Simulation summary

## adsorbate-free Cu(100), surface Cu atom (bonded to 8 Cu, and to C and Ru of the adsorbate; 0.1 Å above the adsorbate-free surface's top heavy atom) beside intact adsorbed Ru(EtCp)2, 0.99 nm⁻² coverage
PBEsol ΔSCF on r²SCAN+rVV10 geometries results
remark: its lab check passed, but had no case like this; partly dissociated, with a bond stretched by over 18%
binding energy of the Cu 2p3/2 photoemission line (zero at the Fermi level, calibrated using one measured line): 932.83 eV
Cu 2p3/2 chemical shift referenced to the substrate's own Cu 2p3/2 line: 0.02 eV

## InGaZnO$_4$ in the R3m structure with 25% B occupancy of the Zn positions (dopant density 3.1×10²¹ cm⁻³), gallium and zinc occupying different crystal layers, neutral dopant superlattice, r2SCAN cell parameters of the undoped host, site symmetry m (C$_s$), SOC excluded
TASK on r²SCAN geometries results
remark: the same calculation in HSE06 missed its lab check; the host is distorted throughout the cell; another form is close in energy, and other methods may prefer it
calculated Δ(E$_C$ − E$_V$) of the pristine host with the same density n of jellium-compensated electrons: -0.074 eV
optical band gap widening (undoped host, same electron concentration, jellium background): 1.866 eV
m*$_{opt}$ (undoped host + jellium, same electron concentration): 0.649 mₑ
unscreened plasma energy E$_p$ of the undoped host with an equal conduction-electron density on a uniform positive background: 2.55 eV

## α-cristobalite SiO2(101) with 4.9 single silanols per nm², reaction O-Sb(NMe2)2* + H2S → O-Sb(NMe2)(SH)* + HNMe2 (co-reactant's ligand exchange; following O-H* + Sb(NMe2)3 → O-Sb(NMe2)2* + HNMe2; the grafted Sb is bonded to one O of the surface), 1.63 nm² cell
RPBE//r²SCAN+rVV10 results
remark: not checked against measurements
reactant adsorption energy (negative if bound): -0.08 eV
energy change on going from the separated reactants to the separated products: -0.86 eV
E$_{rxn}$ with the gaseous product still adsorbed, relative to the separated reactants: -0.33 eV
desorption energy E$_{des}$ (gaseous product): -0.53 eV

## aqueous [Ni(NH3)6]³⁺, octahedral, doublet
B3LYP-D4/C-PCM with no outer waters results
highest harmonic frequency: 3565 cm⁻¹

## Al$_3$Ni$_2$ (space group P$\bar{3}$m1, No. 164), substitutional F (F_Ni) in the off-centre configuration
r2SCAN results
remark: not checked against measurements; a lower pair with a displaced host atom isn't counted
ΔE$_f$ relative to the most stable F site (Ni-rich limit set by E$_f$ = 0 for a native defect): 0.27 eV

## amorphous multicomponent oxide with In, Ga and Zn cations in a mole ratio of 2:1:2, In atom (bonded to 5 O at 2.02 to 2.42 Å), quenched, defect-free, sample ID 7
r²SCAN with semicore states results
remark: such values missed their lab check, which had only other elements; a learned potential made the glass
indium-115 quadrupolar coupling C_Q: 344 MHz

## gaseous AsHF, name: fluorohydridoarsenic
binary-encounter-Bethe (BEB) theory on G0W0 levels//ωB97X-D3(BJ) results
remark: this method missed its lab check
total electron ionization (EI) cross-section maximum: 5.21 Å²

## t-phase ZrO$_2$ (P42/nmc) with 12.5% Sc (cation-site basis) and 3.12% compensating O vacancies (O-site basis), lattice-matched to the polar phase's (001) plane under +2% biaxial strain, own minimum-energy orientation, cation disorder from a single Zr$_{28}$Sc$_4$O$_{62}$ SQS
r2SCAN results
remark: the same calculation in r2SCAN+rVV10 missed its lab check; the tetragonal cell is distorted, and is tetragonal only on average
tr(ε^S)/3 (static, relative): 18.4
zero-frequency out-of-plane permittivity, strain-clamped, with in-plane fourfold axis: 19.5
lowest eigenvalue of the clamped static dielectric tensor: 15.1
intermediate principal component of the static permittivity tensor (clamped): 19.9
greatest principal value of the static relative permittivity tensor at zero strain change: 20.2